With r²SCAN+rVV10, we obtain for the band of the rock of CH3 bonded to N (mixed with the antisymmetric deformation of CH3 bonded to N; the highest in wavenumber of 3 such; 2 modes per cell) at the reacting site after the step O-SiMe3* + ZrCp(NMe2)3 → O-Zr(C5H5)(NMe2)2* + SiMe3(NMe2) (earlier: SiMe3(NMe2) binds at O-H and loses NMe2 as HNMe2) on hydroxylated α-cristobalite SiO2(101) (single silanols, 4.9 OH/nm²) (lateral cell size 1.6 nm²) (remark: not checked against measurements; the product may have lower forms) an infrared band strength per cell for out-of-plane polarisation of 2.2 km/mol.
With rev-vdW-DF2, we obtain for the band of the skeletal bend at Si bonded to C, two O and Si (mixed with the motion of the slab's own bonds; the 3rd highest in wavenumber of 3 such; one mode per cell) at the reacting site after the step Si-H* + SiPh(OMe)3 → Si-SiPh(OMe)2* + MeOH on H-passivated Si(100)-2×1 surface made up of H–Si–Si–H dimers (lateral cell size 1.2 nm²) (remark: not checked against measurements; the product may have lower forms; less sure, as it couples to atoms that were held) an infrared band strength per cell for out-of-plane polarisation of 0.6 km/mol.
With DFT-PBEsol, we obtain for the band of the wag of H bonded to two B (mixed with the twist of BH2 bonded to B and N; wag of BH2 bonded to B and N; one mode per cell) at the reacting site after the step N-H* + B2H6 → N-B2H5* + H2 on β-Si3N4(0001) functionalized with NH2 at 6.0/nm² and NH at 6.0/nm² (lateral cell size 1.5 nm²) (remark: not checked against measurements; the product may have lower forms; rough, from few k-points) an IR intensity per cell summed over both in-plane directions of 7.5 km/mol.